Ru2NiAl3 in P-3m1 by DFT (PBE) → product of resistivity and electron mean free path along the c direction 17.59 10⁻¹⁶ Ω m²
ZrRuN2 in P-6m2, hexagonal by DFT (PBE) → product of resistivity and electron mean free path along the c direction 31.67 10⁻¹⁶ Ω m²
CaPd2Ge2 in I4/mmm by DFT (PBE) → product of resistivity and electron mean free path along the c direction 11.60 10⁻¹⁶ Ω m²
ReP2 in P63/mmc, hexagonal by DFT (PBEsol) → product of resistivity and electron mean free path along the c direction 8.618 10⁻¹⁶ Ω m²
HfTaNbN3 in I4mm, tetragonal by DFT (PBE) (remark: doubtful) → product of resistivity and electron mean free path along the c direction 20.64 10⁻¹⁶ Ω m²
RuMo in P3m1, trigonal, using the RuNi cell parameters by DFT (PBE) → product of resistivity and electron mean free path along the c direction 8.899 10⁻¹⁶ Ω m²
AgAl3 in R-3m, rhombohedral by DFT (PBE) → product of resistivity and electron mean free path along the c direction 7.376 10⁻¹⁶ Ω m²
TaWMoN3 in R3, rhombohedral by DFT (PBEsol) → product of resistivity and electron mean free path along the c direction 6.545 10⁻¹⁶ Ω m²